DFT results

| compound | space group | method | E$_{form}$ [eV atom⁻¹] |
|---|---|---|---|
| monoclinic In$_{4}$Al$_{2}$NAs$_{5}$ | Pm | DFT-r2SCAN | -0.33 |